DFT results

1. (100)-oriented Ta₃Ga₂ surface (P4/mbm, tetragonal), Ta termination above Ga: r2SCAN E_vac − E_F 3.67 eV
2. InP, N-O pair (N_P–O_P): HSE06 (remark: shallow levels aren't counted) maximum stable defect charge q 1 e, lowest stable q -1 e
3. CuInHfS₄ (Imma, orthorhombic), In-on-Cu antisite defect (In_Cu), in the growth environment that most promotes this defect: r²SCAN with HSE06 band edges (remark: further charges may be stable) formation energy at the VBM for charge state +2 -1.73 eV, formation energy at the VBM for charge state +1 -0.47 eV, formation energy at the VBM for charge state 0 0.82 eV
4. (110)-oriented TaMnFeAl surface (F-43m, cubic), TaMnFeAl termination above TaMnFeAl: r2SCAN azimuthally averaged tensile surface stress 2.2 N/m
5. MgNi₂O₄ (I4₁/a, tetragonal): r2SCAN E_hull 22 meV/atom, crystal binding energy relative to isolated atoms 4.82 eV atom⁻¹, volumetric mass density 4.95 g/cm3
6. calcium ferrite-type CaAl₂O₄ (Pnma, orthorhombic), Ca vacancy hopping, ion charge: 2, path: the easiest: r²SCAN on a learned potential's paths migration energy ΔE_m 1.14 eV
7. (010)-oriented Sc₆Se₂S surface (P2₁/c, monoclinic), Sc termination above Sc and Se: r2SCAN E_vac − E_F 3.21 eV
8. Mg₂In₂Se₅ (P-3m1, trigonal), vacant In site (Vac_In): r²SCAN+rVV10 with HSE06 band edges (remark: further charges may be stable) transition level ε(−/+) measured from the VBM 0.52 eV, transition level ε(−/+) measured down from the CBM 0.92 eV, transition level ε(3−/−) measured from the VBM 1.17 eV, transition level ε(3−/−) measured down from the CBM 0.28 eV
9. ordered Mg₀.₇₅Cd₀.₂₅Te (P-43m, cubic), hole self-trapping: r²SCAN+rVV10 (remark: no self-trapped carrier was found) stabilisation energy of the self-trapped state 0.00 eV
10. CaGe(BO₃)₂ (R-3, rhombohedral), Sb incorporated on the Ge sublattice (Sb_Ge): r²SCAN with HSE06 band edges luminescence band width at 300 K for capture of a hole by the defect with charge -1 0.83 eV
11. Y2VO4(PO4) (I-4m2), (110) surface, ending in 2 O over YP and, on the other side, ending in 2 O over YV: r2SCAN average surface energy of the two slab faces 0.95 J/m2, E − E_VBM of occupied surface states 0.50 eV, directionally averaged mean tensile surface stress f 1.8 N/m
12. (100)-oriented Y₄Ag₃Au surface (P4/mmm, tetragonal), a half layer of Y termination above Ag₃Au: r2SCAN E_surf 1.43 J/m2
13. (210)-oriented Mg₂(BO₃)F surface (Pnma, orthorhombic), O₂F termination above O, from the bulk band edges: r2SCAN conduction band minimum below the vacuum level 1.05 eV
14. Bi₂S₁.₈₇₅Se₁.₁₂₅ (Pnma, orthorhombic), randomly mixed alloy: HSE06 theoretical band-gap energy (incl. SOC) 1.34 eV, theoretical direct band gap 1.86 eV, theoretical band gap bowing parameter 0.21 eV
15. LiSbF₆ (R-3, rhombohedral), O incorporated on the F sublattice (O_F), in the growth environment that most promotes this defect: r²SCAN with HSE06 band edges defect formation enthalpy with the Fermi energy at midgap 1.99 eV
16. C₄H₅AgN₂ (P2₁/c, monoclinic), vacant H site (Vac_H), crystallographic site 4e, x/a = 0.16, y/b = 0.48, z/c = 0.11: DD-RSH-CAM transition level ε(0/+) measured from the VBM 1.13 eV, transition level ε(0/+) measured down from the CBM 4.72 eV, transition level ε(−/0) measured from the VBM 4.07 eV, transition level ε(−/0) measured down from the CBM 1.77 eV